Computed values

* In5Bi3S12 in C2/m: r²SCAN elastic stiffness C46 0.4 GPa
* La10Se19 in P4_2/n: HSE computed Eg (direct) 1.17 eV, computed Eg^SOC 1.04 eV
* CrRaS3 in P6_3/mmc: r²SCAN Ra 6d projected DOS at the Fermi level (states/eV per Ra atom) 0.14, Cr 3d projected DOS at the Fermi level (states/eV per Cr atom) 0.91, S 3p projected DOS at the Fermi level (states/eV per S atom) 1.27
* AgMg5Ba6 in Cmmm: r²SCAN V/N 41 Å3/atom
* Pt2EuAs2 in P4/nmm, recoil-free γ-ray resonance absorption by europium-151: r²SCAN Eu isomer shift relative to EuF3 -10.6 mm/s, nuclear quadrupole coupling constant of europium -1.80 mm/s, Vzz(Eu) -1.43 ×10²¹ V/m², Eu quadrupolar asymmetry parameter ηQ 0.06
* V3HfO9 in Cc: r2SCAN+U spin splitting between the valence band edges 2.40 eV, absolute difference between majority- and minority-spin CBM energies 0.29 eV
* Mo2CuBiO8 in P1: r²SCAN elastic stiffness C45 -13.7 GPa, elastic stiffness C46 2.4 GPa, elastic stiffness C56 6.7 GPa
* C32H28N4NiO8 in P-1: r2SCAN+rVV10 elastic stiffness C44 10.0 GPa, elastic stiffness C55 4.9 GPa, elastic stiffness C66 20.7 GPa, elastic stiffness C14 -5.4 GPa, elastic stiffness C15 -1.1 GPa, elastic stiffness C16 2.4 GPa